DFT results

Ba$_{4}$Nb$_{2}$O$_{9}$ in P6$_{3}$/m, oxygen self-interstitial by HSE (remark: further charges may be stable) -> (0/−2) transition level above the valence band 2.35 eV, (0/−2) transition level below the conduction band 2.80 eV
CaAgSbTe$_{3}$ in P2$_{1}$/m, calcium on the antimony site by r2SCAN+rVV10 with HSE06 band edges -> (0/−1) acceptor level above the valence band 0.00 eV, (0/−1) acceptor level below the conduction band 1.21 eV
kutnahorite (CaMn(CO$_{3}$)$_{2}$), (10-14) surface plane, O-terminated, with O and CaMnC$_{2}$O$_{2}$ beneath by r2SCAN+U -> on-site magnetic moment μ of the outermost Mn atoms 4.21 μB
UPtGa$_{5}$(100) surface in P4/mmm, UPtGa$_{2}$-terminated, with 3 Ga beneath by r²SCAN -> workfunction 3.87 eV
Cu4Zr7S16 in R3m, interstitial Zr by r2SCAN with HSE06 band edges -> (+4/+3) transition level above the valence band 0.97 eV, (+4/+3) transition level below the conduction band 0.12 eV, (+3/+2) triple donor level above the valence band 1.02 eV, (+3/+2) triple donor level below the conduction band 0.07 eV, (+2/+1) double donor level above the valence band 1.06 eV, (+2/+1) double donor level below the conduction band 0.03 eV
CO$_{2}$ (carbon dioxide) in P4$_{2}$/mnm, (001) surface plane, CO$_{2}$-terminated, with CO$_{2}$ beneath, from the bulk band edges by HSE -> valence band maximum below the vacuum level 9.42 eV
zinc-blende GaP in F-43m, Cd on Ga's site next to N on P's site by r²SCAN -> binding energy of the complex (Cd$_\text{Ga}$′ + N$_\text{P}^{×}$ -> (Cd$_\text{Ga}$-N$_\text{P}$)′, isolated defects minus complex) 0.47 eV
K$_{4}$ThMo$_{4}$O$_{16}$(001) surface in I4$_{1}$/a, terminated by 2 O, with 2 O and 4 O beneath by r²SCAN -> offset of occupied surface levels above the VB edge 0.34 eV, direction-averaged surface stress (tensile positive) 0.0 N/m
Zn3GaAlSe6 in R3, (11-20) surface, ending in GaAlSe3 over Zn2Se3, from the bulk band edges by r²SCAN -> valence band maximum below the vacuum level 6.41 eV
WO(P$_{2}$O$_{7}$) in C2/m, (201) surface plane, O-terminated, with 2 O, P (out of OP), a half layer of W, O (out of OP), 2 O and O beneath, from the bulk band edges by HSE -> E$_{vac}$ − E$_{CBM}$ 5.02 eV
C22H14 in P21, H vacancy, site 2a at 0.28 0.11 0.93 by r2SCAN+rVV10 with HSE06 band edges -> unpaired-spin count for q = 0 1, unpaired-spin count for q = -1 0.00
BaTiOF4 in Pbcm, (110) surface, ending in F over Ba by r²SCAN -> surface formation energy 0.45 J m⁻²
zinc blende aluminum arsenide in F-43m, Si$_\text{i}$ migration, charge state +2 by r²SCAN (remark: At the highest saddle the closed shell isn't the lowest electronic state) -> 3D migration barrier 1.45 eV
CoIrZn6 in Pmm2, (001) surface, ending in 2 Zn over CoZn by r²SCAN -> workfunction 4.48 eV
K$_{2}$Ni(H$_{2}$P$_{2}$O$_{7}$)$_{2}$·2H$_{2}$O(001) surface in P-1, O-terminated, with H, O and HO beneath, from the bulk band edges by r2SCAN+U -> E$_{vac}$ − E$_{CBM}$ 2.44 eV
K$_{2}$Fe(SO$_{4}$)F$_{3}$(010) surface in Pbcn, terminated by 2 O, with S, 2 O, 2 K, F and 2 F beneath, from the bulk band edges by r2SCAN+U -> valence band maximum below the vacuum level 7.93 eV